Computed values

* a-InGaZnO4 (cooling rate 270 K/ps), O atom (bonded to 1 In, 1 Ga and 2 Zn; 3.72 Å from the defect) at interstitial H (charge +1; as a hydroxyl; nearest metals Zn at 2.4 Å, Zn at 2.5 Å, Zn at 2.6 Å, Ga at 2.6 Å and In at 2.6 Å): r²SCAN (remark: not checked against measurements; a learned potential made the glass; without the cell's charged background, about 0.2 eV higher per unit of positive charge; with the core hole its sign may differ) initial-state O 1s core-level binding energy shift relative to the O average in the defect-free film 0.47 eV, initial-state contribution to the O 1s binding energy shift, referenced to the same atom with no defect present -0.10 eV